GePdS4 [P2/m, No. 10], under 2 GPa pressure | vdW-DF-C09 (remark: without LO-TO splitting) | ω_max(Γ) 352 1/cm
MgB2GeO6 [R-3] | DFT-LDA (remark: without LO-TO splitting) | ω_max(Γ) 1261 1/cm
magnesium indium nitride Mg3InN3 [P4/mmm, No. 123] | DFT (PBEsol) (remark: without LO-TO splitting) | ω_max(Γ) 640 1/cm
cesium zinc arsenide CsZnAs [C2/m, No. 12] | DFT (PBEsol) (remark: without LO-TO splitting) | ω_max(Γ) 267 1/cm
sodium magnesium chloride Na2MgCl4 [Cmmm, No. 65] | DFT (PBEsol) (remark: without LO-TO splitting) | ω_max(Γ) 305 1/cm
Mg3ZnO4 [P-43m], at 16 GPa | DFT (PBEsol) (remark: without LO-TO splitting) | ω_max(Γ) 629 1/cm
intermetallic Zr6Cr3Ir2Pd [Cmmm, No. 65] | DFT (PBEsol) (remark: without LO-TO splitting) | ω_max(Γ) 243 1/cm
AsCuGa2S2 [I-4m2, No. 119] | N12 (remark: without LO-TO splitting) | ω_max(Γ) 349 1/cm